{"formula": "LaPtSi2(111) surface", "sg": "Cmcm", "xc": "r²SCAN", "specific surface energy [J m-2]": 1.3}
{"formula": "Ti8C7(100) surface", "sg": "Fm-3m", "xc": "r²SCAN", "specific surface energy [J m-2]": 1.9}
{"formula": "Cs3P2I9(01-11) surface", "sg": "P-3m1", "xc": "r²SCAN+rVV10", "specific surface energy [J m-2]": 0.2}
{"formula": "Ca5In2Sb6(120) surface", "sg": "Pbam", "xc": "r²SCAN+rVV10", "specific surface energy [J m-2]": 0.8}
{"formula": "Ta3Ga2N(110) surface", "sg": "P4_132", "xc": "r²SCAN+rVV10", "specific surface energy [J m-2]": 2.2}
{"formula": "Ge2Te3(10-13) surface", "sg": "P-31m", "xc": "r²SCAN", "specific surface energy [J m-2]": 0.1}
{"formula": "NaCu2O2(001) surface", "sg": "Pnma", "xc": "r²SCAN", "specific surface energy [J m-2]": 0.3}
{"formula": "Nb4Ge2C", "sg": "Fd-3m", "case": "(100) surface", "xc": "r²SCAN", "specific surface energy [J m-2]": 2.2}
{"formula": "Ag3Au4(110) surface", "sg": "Immm", "xc": "r²SCAN", "specific surface energy [J m-2]": 0.9}
{"formula": "C40 VSi2(21-31) surface", "sg": "P6_422", "xc": "r²SCAN", "specific surface energy [J m-2]": 2.2}
{"formula": "Ba24CuSn7O40(001) surface", "sg": "I-4", "xc": "r²SCAN", "specific surface energy [J m-2]": 0.7}
{"formula": "ScZr3O(310) surface", "sg": "Pm-3m", "xc": "r²SCAN", "specific surface energy [J m-2]": 1.8}
{"formula": "TlBa16Cu31O32(201) surface", "sg": "C2/m", "xc": "r²SCAN", "specific surface energy [J m-2]": 0.7}
{"formula": "ordered Hf0.5Zr1.5C(10-12) surface", "sg": "P-3m1", "xc": "r²SCAN", "specific surface energy [J m-2]": 1.8}
{"formula": "BaLaTe4(201) surface", "sg": "Pmma", "xc": "r²SCAN", "specific surface energy [J m-2]": 0.3}
{"formula": "K2HgGeTe4(100) surface", "sg": "I-42m", "xc": "r²SCAN+rVV10", "specific surface energy [J m-2]": 0.3}
{"formula": "Cu4ZnAl5(01-12) surface", "sg": "P-3m1", "xc": "r²SCAN", "specific surface energy [J m-2]": 1.2}
{"formula": "Ca4Ti4O11(112) surface", "sg": "P1", "xc": "r²SCAN", "specific surface energy [J m-2]": 1.1}
{"formula": "AlHf3N4(100) surface", "sg": "Pm-3m", "xc": "r²SCAN+rVV10", "specific surface energy [J m-2]": 1.6}
{"formula": "ordered Mg0.125Zn0.875InAlO4(110) surface", "sg": "Fmm2", "xc": "r²SCAN", "specific surface energy [J m-2]": 1.4}
{"formula": "LiCu3Ru2O6", "sg": "C2/m", "case": "(010) surface", "xc": "r²SCAN", "specific surface energy [J m-2]": 1.0}
{"formula": "Sm3GaC", "sg": "Pnma", "case": "(011) surface", "xc": "r²SCAN", "specific surface energy [J m-2]": 1.1}
{"formula": "LiGeSbTe3(10-1) surface", "sg": "Cm", "xc": "r²SCAN+rVV10", "specific surface energy [J m-2]": 0.4}
{"formula": "Sc6Mg2N(311) surface", "sg": "Fm-3m", "xc": "r²SCAN", "specific surface energy [J m-2]": 1.5}